RPBE//rev-vdW-DF2 gives the H-elimination step cyclo[CCH₂CH₂CH(O)CHCH₂CH₂CH]* → cyclo[CCH(O)CH₂CH₂CCHCH₂CH₂]* + H* on an Ru(0001) slab an activation barrier from the adsorbed reactant of 0.34 eV.
optB88-vdW//rev-vdW-DF2 predicts that the reaction dmap* → CH3N(CH3)CH2CH(CH2)O* + H* on Al-terminated θ-CuAl2(001) (dmap: 1-dimethylamino-2-propoxide) (remark: the same calculation in rev-vdW-DF2 missed its lab check) has an activation barrier from the adsorbed reactant of 1.68 eV.
RPBE//rev-vdW-DF2 predicts that CH₂CO(a) → CH₂C(a) + O(a) on the Rh(111) facet has an activation barrier from the adsorbed reactant of 1.40 eV and an energy of the transition state relative to the gas-phase reactant of 0.59 eV.
r²SCAN+rVV10//rev-vdW-DF2 predicts that PH₃(a) → PH₂(a) + H(a) on the Si-terminated (112) face of the tetragonal polymorph of MoSi₂ (remark: the same calculation in rev-vdW-DF2 missed its lab check; the saddle has no imaginary mode on a rigid slab) has an activation barrier from the adsorbed reactant of 0.26 eV and an energy of the transition state relative to the gas-phase reactant of -0.49 eV.
rev-vdW-DF2 predicts that the reaction HCN* → CH* + N* on Si-terminated TiSi(210) (axes b < c < a) (remark: this method missed its lab check) has an activation barrier from the adsorbed reactant of 0.91 eV and an energy of the transition state relative to the gas-phase reactant of -0.92 eV.
r²SCAN+rVV10//rev-vdW-DF2 gives the reaction HI* → H* + I* on Al/Rh-terminated RhAl(110) (remark: the same calculation in rev-vdW-DF2 missed its lab check; the saddle is mainly another motion than the bond's breaking) an activation barrier from the adsorbed reactant of 0.01 eV and an energy of the transition state relative to the gas-phase reactant of -0.75 eV.
rev-vdW-DF2 gives the reaction Ti(HCl)(NH)Cl2* → Ti(NH)Cl2* + HCl* on N/Ti-terminated TiN(100) (remark: this method missed its lab check; freeing the products takes more than this barrier; a reactant or product has no intact minimum) an activation barrier from the adsorbed reactant of 0.12 eV.
r²SCAN+rVV10//rev-vdW-DF2 gives CH₂_ads → CH_ads + H_ads on silicon-terminated TaSi₂(101̄2) (remark: the same calculation in rev-vdW-DF2 missed its lab check; the surface itself rearranges) an activation barrier from the adsorbed reactant of 0.55 eV.